HSE06 predicts that interstitial H near the interfaces of the HfO2/SiO2/Si(001) structure (2.8 Å into the amorphous SiO2 from interface 3, the second interface of SiO2 with HfO2, bonded to 1 O at charge +1, bonded to 1 Hf at charge -1) (remark: one site in one model; this method missed its lab check) has an Et − Ev (+1/-1), Si of 0.72 eV, a (+1/-1) charge transition level below the CBM of Si of 0.41 eV, a (+1/-1) charge transition level above the VBM of amorphous HfO2 of 3.93 eV, a thermodynamic transition level (+1/-1), energy below the conduction band minimum of amorphous HfO2 of 1.62 eV, a (+1/-1) charge transition level above the VBM of amorphous SiO2 of 4.53 eV and a thermodynamic transition level (+1/-1), energy below the conduction band minimum of amorphous SiO2 of 2.94 eV.
HISS gives H-containing P_Si complex near the SiO2/Si(001) interface (model no. 3) (0.3 Å into the Si from interface 1) (remark: one site in one model; one charge is only metastable; the passivant doesn't stay bonded at the defect; the same calculation in HSE06 missed its lab check) an Et − Ev (+2/+1), Si of -0.12 eV, an Et − Ev (+2/0), Si of -0.37 eV and an Et − Ev (+1/0), Si of -0.61 eV.